Compound, Symmetry, Case, Theory, Remark, Result
Cd3Zn3S4Te2, "P3m1, trigonal", -, Stillinger-Weber (force field), without LO-TO splitting, ω_max(Γ) 438 cm⁻¹
YInSe2, "R-3m, rhombohedral", -, PET-OMAD-S (machine-learned potential), -, mean atomic volume 27.2 Å^3/atom
NaGeH, P21/m, -, r2SCAN meta-GGA, doubtful; without LO-TO splitting, ω_max(Γ) 1712 cm⁻¹
RbLiTeCl6, "P312, trigonal", -, PBEsol+D3, doubtful: it relaxed to a cell whose proportions differ from the given one's by over 8%, elastic modulus C13 12.80 GPa; elastic modulus C33 13.90 GPa; elastic modulus C44 8.13 GPa; Hill-averaged Poisson ratio 0.357; polycrystalline P-wave velocity 2.883 km s⁻¹; shear sound speed (polycrystalline) 1.358 km s⁻¹
YInN2, "I-42d, tetragonal", -, HSE06 hybrid DFT, -, calculated Eg 2.38 eV
Mg2ZnS2Se, "Cmc21, orthorhombic", -, DFT (PBEsol), -, bulk elastic modulus 60 GPa
AgIn3Sb2Te2, "P-4m2, tetragonal", +3% biaxial strain in the (001) plane, GAM, -, calculated Eg 0.00 eV
Sc3Ag2Zn, "P4/mmm, tetragonal", on the lattice of Sc3Cu2Zn, r2SCAN meta-GGA, -, minimum optical phonon frequency ω_min at the Γ point (imaginary modes negative) 93.18 cm⁻¹
WAl5, "R32, rhombohedral", "+3.6% uniaxial strain along [1-100], other dimensions held", OFR2, -, DOS near EF (about ±0.2 eV) 0.259 states/eV per atom; strain energy per atom 12.12 meV/atom; applied uniaxial stress (σ > 0 for tension) 7.080 GPa
BaZnOSe, "Cmcm, orthorhombic", on the lattice of BaZnOS, DFT (PBEsol), -, calculated lowest direct band-gap energy E_dir 2.043 eV
ordered Sc3Si0.5Ge0.5C, "Fm-3m, cubic", +1.6% biaxial strain in the (001) plane, WC, -, DOS near EF (about ±0.2 eV) 0.492 states/eV per atom
Rb3Al2GaBi3H3, "R3, rhombohedral", -, DSH, -, calculated lowest direct band-gap energy E_dir 1.100 eV